{"formula": "Cr-doped polar orthorhombic HfO2 (Pca2₁) with Cr on 12.5% of cation sites and charge-compensating vacancies on 3.12% of O sites", "case": "zero external stress, one Hf28Cr4O62 SQS supercell, one domain, index 1 for the long axis and 3 for the polar axis, pointing along P relative to fluorite", "xc": "DFT-LDA", "remark": "not checked against measurements", "second-order elastic constant C44 [GPa]": 81, "second-order elastic constant C55 [GPa]": 77, "second-order elastic constant C66 [GPa]": 111}
{"formula": "Gd-doped polar orthorhombic HfO2 (Pca2₁) with Gd on 6.25% of cation sites and charge-compensating vacancies on 1.56% of O sites", "case": "(001) film, +3% biaxial strain, Hf30Gd2O63 SQS cell, single domain, axis 1 = long axis, axis 3 ∥ P (fluorite reference)", "xc": "GGA-PBEsol", "remark": "not checked against measurements", "second-order elastic constant C44 [GPa]": 75, "second-order elastic constant C55 [GPa]": 33, "second-order elastic constant C66 [GPa]": 80}
{"formula": "Ca-doped polar orthorhombic ZrO2 (Pca2₁) with Ca on 3.12% of cation sites and charge-compensating vacancies on 1.56% of O sites", "case": "(001) film, +1% biaxial strain, Zr31CaO63 SQS cell, single domain, axis 1 = long axis, axis 3 ∥ P (fluorite reference)", "xc": "DFT-LDA", "remark": "not checked against measurements", "second-order elastic constant C44 [GPa]": 80, "second-order elastic constant C55 [GPa]": 79, "second-order elastic constant C66 [GPa]": 109}
{"formula": "Sr-doped polar orthorhombic HfO2 (Pca2₁) with Sr on 3.12% of cation sites and charge-compensating vacancies on 1.56% of O sites", "case": "(001) film, -1% biaxial strain, Hf31SrO63 SQS cell, single domain, axis 1 = long axis, axis 3 ∥ P (fluorite reference)", "xc": "r²SCAN", "remark": "not checked against measurements", "second-order elastic constant C44 [GPa]": 95, "second-order elastic constant C55 [GPa]": 92, "second-order elastic constant C66 [GPa]": 132}
{"formula": "6.25 cat% La-doped polar orthorhombic ZrO2 (Pca21) with charge-compensating vacancies on 1.56% of the oxygen sites and dopants sequentially filling neighboring cation layers perpendicular to the c axis", "case": "fully relaxed Zr30La2O63 supercell, single-domain, x_1 along the long axis and x_3 along P, with P referenced to fluorite", "xc": "GGA-PBEsol", "remark": "not checked against measurements", "second-order elastic constant C44 [GPa]": 73, "second-order elastic constant C55 [GPa]": 75, "second-order elastic constant C66 [GPa]": 105}
{"formula": "Al-doped polar orthorhombic ZrO2 (Pca2₁) with Al on 6.25% of cation sites and charge-compensating vacancies on 1.56% of O sites", "case": "(001) film, +2% biaxial strain, Zr30Al2O63 SQS cell, single domain, axis 1 = long axis, axis 3 ∥ P (fluorite reference)", "xc": "r²SCAN+rVV10", "remark": "not checked against measurements; the polar phase is strongly distorted", "second-order elastic constant C44 [GPa]": 68, "second-order elastic constant C55 [GPa]": 33, "second-order elastic constant C66 [GPa]": 70}
{"formula": "Hf0.5Zr0.5O2:(Y,H) in the polar Pca2₁ phase, 3.12% cation-site Y and 1.56% anion-site H", "case": "zero external stress, one Zr16Hf15YO63H SQS supercell, one domain, index 1 for the long axis and 3 for the polar axis, pointing along P relative to fluorite", "xc": "HSE", "remark": "not checked against measurements", "second-order elastic constant C44 [GPa]": 92, "second-order elastic constant C55 [GPa]": 84, "second-order elastic constant C66 [GPa]": 124}
{"formula": "polar orthorhombic (Pca21) HfO2 with Ce on 12.5% of the cation sites", "case": "(001) film, +2% biaxial strain, Hf28Ce4O64 SQS cell, single domain, axis 1 = long axis, axis 3 ∥ P (fluorite reference)", "xc": "r²SCAN+rVV10", "remark": "not checked against measurements", "second-order elastic constant C44 [GPa]": 86, "second-order elastic constant C55 [GPa]": 67, "second-order elastic constant C66 [GPa]": 101}
{"formula": "ferroelectric orthorhombic (Pca2_1) Hf0.5Zr0.5O2 with 4.69% uncompensated oxygen vacancies (per O site)", "case": "zero external stress, one Hf16Zr16O61 SQS supercell, one domain, index 1 for the long axis and 3 for the polar axis, pointing along P relative to fluorite", "xc": "HSE", "remark": "not checked against measurements", "second-order elastic constant C44 [GPa]": 93, "second-order elastic constant C55 [GPa]": 88, "second-order elastic constant C66 [GPa]": 129}
{"formula": "Pca2₁ ZrO2 with Lu on 12.5% and Ta on 12.5% of the cation sites", "case": "zero external stress, one Zr24Lu4Ta4O64 SQS supercell, one domain, index 1 for the long axis and 3 for the polar axis, pointing along P relative to fluorite", "xc": "HSE", "remark": "not checked against measurements", "second-order elastic constant C44 [GPa]": 86, "second-order elastic constant C55 [GPa]": 76, "second-order elastic constant C66 [GPa]": 117}
{"formula": "polar orthorhombic (Pca21) HfO2 with uncompensated vacancies on 3.12% of the O sites", "case": "(001) film at 0% biaxial strain, Hf32O62 cell, single domain, axis 1 the long one and 3 along the polarization as counted from fluorite", "xc": "r²SCAN+rVV10", "remark": "not checked against measurements", "second-order elastic constant C44 [GPa]": 98, "second-order elastic constant C55 [GPa]": 99, "second-order elastic constant C66 [GPa]": 141}
{"formula": "Pca2₁ ZrO2 with Gd on 12.5% and Ta on 12.5% of the cation sites", "case": "zero external stress, one Zr24Gd4Ta4O64 SQS supercell, one domain, index 1 for the long axis and 3 for the polar axis, pointing along P relative to fluorite", "xc": "HSE", "remark": "not checked against measurements", "second-order elastic constant C44 [GPa]": 80, "second-order elastic constant C55 [GPa]": 59, "second-order elastic constant C66 [GPa]": 106}
{"formula": "polar orthorhombic (Pca21) HfO2 with La on 6.25% of the cation sites, Si on 3.12% of the cation sites and compensating vacancies on 1.56% of the O sites", "case": "stress-free, one quasi-random Hf29La2SiO63 cell, single domain, axis 1 the long one and 3 along the polarization as counted from fluorite", "xc": "HSE", "remark": "not checked against measurements; a more distorted form of the stress-free polar phase is lower", "second-order elastic constant C44 [GPa]": 84, "second-order elastic constant C55 [GPa]": 66, "second-order elastic constant C66 [GPa]": 105}
{"formula": "polar Pca2₁ orthorhombic Hf0.5Zr0.5O2", "case": "(111) film, 0% biaxial strain, Hf16Zr16O64 SQS cell, single domain, axis 1 = long axis, axis 3 ∥ P (fluorite reference)", "xc": "DFT-LDA", "remark": "not checked against measurements", "second-order elastic constant C44 [GPa]": 92, "second-order elastic constant C55 [GPa]": 98, "second-order elastic constant C66 [GPa]": 138}
{"formula": "polar orthorhombic (Pca21) Hf0.5Zr0.5O2 with W on 12.5% of the cation sites and compensating vacancies on 6.25% of the cation sites", "case": "stress-free, one quasi-random Zr14Hf12W4O64 cell, single domain, axis 1 the long one and 3 along the polarization as counted from fluorite", "xc": "HSE", "remark": "not checked against measurements; the polar phase is strongly distorted", "second-order elastic constant C44 [GPa]": 57, "second-order elastic constant C55 [GPa]": 31, "second-order elastic constant C66 [GPa]": 74}
{"formula": "polar orthorhombic (Pca21) HfO2 with Y on 6.25% of the cation sites and compensating vacancies on 1.56% of the O sites", "case": "(001) film at +1% biaxial strain, one quasi-random Hf30Y2O63 cell, single domain, axis 1 the long one and 3 along the polarization as counted from fluorite", "xc": "GGA-PBEsol", "remark": "not checked against measurements", "second-order elastic constant C44 [GPa]": 83, "second-order elastic constant C55 [GPa]": 74, "second-order elastic constant C66 [GPa]": 109}
{"formula": "Pca2₁ ZrO2 with Ga on 6.25% and Ta on 6.25% of the cation sites", "case": "zero external stress, one Zr28Ga2Ta2O64 SQS supercell, one domain, index 1 for the long axis and 3 for the polar axis, pointing along P relative to fluorite", "xc": "r²SCAN+rVV10", "remark": "not checked against measurements", "second-order elastic constant C44 [GPa]": 80, "second-order elastic constant C55 [GPa]": 76, "second-order elastic constant C66 [GPa]": 112}
{"formula": "polar orthorhombic (Pca21) HfO2 with Si on 6.25% of the cation sites", "case": "stress-free, one quasi-random Hf30Si2O64 cell, single domain, axis 1 the long one and 3 along the polarization as counted from fluorite", "xc": "HSE", "remark": "not checked against measurements", "second-order elastic constant C44 [GPa]": 89, "second-order elastic constant C55 [GPa]": 20, "second-order elastic constant C66 [GPa]": 98}
{"formula": "Ni-doped polar orthorhombic Hf0.5Zr0.5O2 (Pca2₁) with Ni on 9.38% of cation sites and charge-compensating vacancies on 4.69% of O sites", "case": "zero external stress, one Zr15Hf14Ni3O61 SQS supercell, one domain, index 1 for the long axis and 3 for the polar axis, pointing along P relative to fluorite", "xc": "r²SCAN", "remark": "not checked against measurements", "second-order elastic constant C44 [GPa]": 64, "second-order elastic constant C55 [GPa]": 66, "second-order elastic constant C66 [GPa]": 84}
{"formula": "Sc-substituted polar orthorhombic Hf0.5Zr0.5O2 with Sc on 6.25% of cation sites, having compensating vacancies on 1.56% and uncompensated vacancies on 1.56% of its O sites", "case": "zero external stress, one Hf15Zr15Sc2O62 SQS supercell, one domain, index 1 for the long axis and 3 for the polar axis, pointing along P relative to fluorite", "xc": "HSE", "remark": "not checked against measurements", "second-order elastic constant C44 [GPa]": 87, "second-order elastic constant C55 [GPa]": 77, "second-order elastic constant C66 [GPa]": 115}
{"formula": "Pca2₁ Hf0.5Zr0.5O2 with Y on 12.5% and W on 6.25% of the cation sites", "case": "zero external stress, one Hf13Zr13Y4W2O64 SQS supercell, one domain, index 1 for the long axis and 3 for the polar axis, pointing along P relative to fluorite", "xc": "DFT-LDA", "remark": "not checked against measurements", "second-order elastic constant C44 [GPa]": 84, "second-order elastic constant C55 [GPa]": 83, "second-order elastic constant C66 [GPa]": 118}
{"formula": "Pca2₁ ZrO2 with Gd on 6.25% and Nb on 6.25% of the cation sites", "case": "zero external stress, one Zr28Gd2Nb2O64 SQS supercell, one domain, index 1 for the long axis and 3 for the polar axis, pointing along P relative to fluorite", "xc": "HSE", "remark": "not checked against measurements", "second-order elastic constant C44 [GPa]": 85, "second-order elastic constant C55 [GPa]": 75, "second-order elastic constant C66 [GPa]": 114}
{"formula": "polar orthorhombic (Pca21) HfO2 with In on 18.8% of the cation sites and compensating vacancies on 4.69% of the O sites", "case": "stress-free, one quasi-random Hf26In6O61 cell, single domain, axis 1 the long one and 3 along the polarization as counted from fluorite", "xc": "r²SCAN", "remark": "not checked against measurements; the polar phase is strongly distorted", "second-order elastic constant C44 [GPa]": 66, "second-order elastic constant C55 [GPa]": 52, "second-order elastic constant C66 [GPa]": 89}
{"formula": "Ba-doped polar orthorhombic Hf0.5Zr0.5O2 (Pca2₁) with Ba on 3.12% of cation sites and charge-compensating vacancies on 1.56% of O sites", "case": "(111) film, 0% biaxial strain, Zr16Hf15BaO63 SQS cell, single domain, axis 1 = long axis, axis 3 ∥ P (fluorite reference)", "xc": "GGA-PBEsol", "remark": "not checked against measurements", "second-order elastic constant C44 [GPa]": 83, "second-order elastic constant C55 [GPa]": 81, "second-order elastic constant C66 [GPa]": 113}
{"formula": "Zn-doped polar orthorhombic ZrO2 (Pca2₁) with Zn on 9.38% of cation sites and charge-compensating vacancies on 4.69% of O sites", "case": "zero external stress, one Zr29Zn3O61 SQS supercell, one domain, index 1 for the long axis and 3 for the polar axis, pointing along P relative to fluorite", "xc": "HSE", "remark": "not checked against measurements", "second-order elastic constant C44 [GPa]": 67, "second-order elastic constant C55 [GPa]": 66, "second-order elastic constant C66 [GPa]": 87}
{"formula": "Pca2_1 ZrO2:(Y,Ti) with 12.5% Y and 6.25% Ti on the cation sublattice and 3.12% charge-compensating V_O on the O sublattice", "case": "zero external stress, one Zr26Y4Ti2O62 SQS supercell, one domain, index 1 for the long axis and 3 for the polar axis, pointing along P relative to fluorite", "xc": "DFT-LDA", "remark": "not checked against measurements; the polar phase is strongly distorted", "second-order elastic constant C44 [GPa]": 70, "second-order elastic constant C55 [GPa]": 64, "second-order elastic constant C66 [GPa]": 81}
{"formula": "Ga-doped polar orthorhombic ZrO2 (Pca2₁) with Ga on 6.25% of cation sites and charge-compensating vacancies on 1.56% of O sites", "case": "(001) film, +1% biaxial strain, Zr30Ga2O63 SQS cell, single domain, axis 1 = long axis, axis 3 ∥ P (fluorite reference)", "xc": "GGA-PBEsol", "remark": "not checked against measurements", "second-order elastic constant C44 [GPa]": 66, "second-order elastic constant C55 [GPa]": 50, "second-order elastic constant C66 [GPa]": 84}
{"formula": "polar orthorhombic (Pca21) ZrO2 with Ti on 6.25% of the cation sites", "case": "(111) film at -1% biaxial strain, one quasi-random Zr30Ti2O64 cell, single domain, axis 1 the long one and 3 along the polarization as counted from fluorite", "xc": "r²SCAN", "remark": "not checked against measurements", "second-order elastic constant C44 [GPa]": 84, "second-order elastic constant C55 [GPa]": 81, "second-order elastic constant C66 [GPa]": 122}
{"formula": "ferroelectric orthorhombic (Pca2_1) HfO2 with 4.69% uncompensated oxygen vacancies (per O site)", "case": "fully relaxed Hf32O61 supercell, single-domain, x_1 along the long axis and x_3 along P, with P referenced to fluorite", "xc": "r²SCAN+rVV10", "remark": "not checked against measurements", "second-order elastic constant C44 [GPa]": 97, "second-order elastic constant C55 [GPa]": 99, "second-order elastic constant C66 [GPa]": 141}
{"formula": "polar orthorhombic (Pca21) Hf0.5Zr0.5O2 with Ce on 6.25% of the cation sites", "case": "(001) film at +2% biaxial strain, one quasi-random Hf15Zr15Ce2O64 cell, single domain, axis 1 the long one and 3 along the polarization as counted from fluorite", "xc": "GGA-PBEsol", "remark": "not checked against measurements", "second-order elastic constant C44 [GPa]": 79, "second-order elastic constant C55 [GPa]": 64, "second-order elastic constant C66 [GPa]": 97}
{"formula": "polar orthorhombic (Pca21) ZrO2 with Al on 6.25% of the cation sites and W on 3.12% of the cation sites", "case": "stress-free, one quasi-random Zr29Al2WO64 cell, single domain, axis 1 the long one and 3 along the polarization as counted from fluorite", "xc": "r²SCAN", "remark": "not checked against measurements", "second-order elastic constant C44 [GPa]": 73, "second-order elastic constant C55 [GPa]": 43, "second-order elastic constant C66 [GPa]": 89}
{"formula": "Mg-doped polar orthorhombic Hf0.5Zr0.5O2 (Pca2₁) with Mg on 3.12% of cation sites and charge-compensating vacancies on 1.56% of O sites", "case": "(001) film, 0% biaxial strain, Zr16Hf15MgO63 SQS cell, single domain, axis 1 = long axis, axis 3 ∥ P (fluorite reference)", "xc": "DFT-LDA", "remark": "not checked against measurements", "second-order elastic constant C44 [GPa]": 84, "second-order elastic constant C55 [GPa]": 88, "second-order elastic constant C66 [GPa]": 125}